Computed values

LDA gives the (10-10) surface plane of Ca2Mg3Ag (space group #194) (10.5-Å-thick slab) (remark: doubtful: it includes the strain energy of another functional's geometry) a surface energy σ of 0.74 J/m². vdW-DF2 gives the (11-20) surface plane of SrYAu2Zn2 (space group #164) (9.1-Å-thick slab) (remark: doubtful: it includes the strain energy of another functional's geometry) a surface energy σ of 0.79 J/m². SG4 gives the (1 1 0) surface plane of Bi2Si2O7 (space group #12) (11.1-Å-thick slab) (remark: doubtful: it includes the strain energy of another functional's geometry) a surface energy σ of 0.60 J/m². PET-OMat-S (machine-learned potential) predicts that the (010) surface of Eu2CN2Cl2 (space group C2/m) (10.3 Å film) has a surface energy σ of 0.38 J/m². r2SCAN gives the (010) surface of ZrPdGe (space group Pnma) (7.9 Å film) a surface energy σ of 2.16 J/m². rev-vdW-DF2 predicts that the (10-10) surface plane of Sc3RhIn3Sn2 (space group #189) (6.3-Å-thick slab) (remark: doubtful: it includes the strain energy of another functional's geometry) has a surface energy σ of 0.86 J/m². HSE06 gives the (0 1 0) surface plane of Cr4Ni (space group #69) (3.9-Å-thick slab) (remark: doubtful: it includes the strain energy of another functional's geometry) a surface energy σ of 3.10 J/m². r2SCAN gives the (0 1 0) surface plane of Ca2ZrO4 (space group #55) (4.9-Å-thick slab) a surface energy σ of 1.32 J/m². r2SCAN+SOC predicts that the (0001) surface plane of Ta2Mo5 (space group #166) (6.4-Å-thick slab) (remark: doubtful: it includes the strain energy of another functional's geometry) has a surface energy σ of 3.22 J/m². SevenNet-0 (machine-learned potential) gives the (0 1 0) surface plane of Sc6SiTe5 (space group #12) (12.2-Å-thick slab) a surface energy σ of 0.58 J/m². HSE06 predicts that the (1 1 0) surface plane of ScAg8 (space group #139) (18.3-Å-thick slab) (remark: doubtful: it includes the strain energy of another functional's geometry) has a surface energy σ of 0.79 J/m². PET-MAD-S 1.6 (machine-learned potential) predicts that the (11-20) surface plane of In3Te (space group #166) (8.2-Å-thick slab) has a surface energy σ of 0.32 J/m². MACE-MPA-0 (machine-learned potential) predicts that the (1 1 0) surface plane of Pt2Au (space group #139) (4.0-Å-thick slab) has a surface energy σ of 1.50 J/m². HSE06 gives the (001) surface of ε1-Cu3Ge (space group Pmmn) (4.5 Å film) (remark: doubtful: it includes the strain energy of another functional's geometry) a surface energy σ of 0.90 J/m². PET-OMAD-S (machine-learned potential) predicts that the (11-20) surface plane of SrTiSb2 (space group #166) (6.2-Å-thick slab) has a surface energy σ of 0.72 J/m². LDA predicts that the (11-20) surface plane of LiAgC2 (space group #187) (5.6-Å-thick slab) (remark: doubtful: it includes the strain energy of another functional's geometry) has a surface energy σ of 0.35 J/m².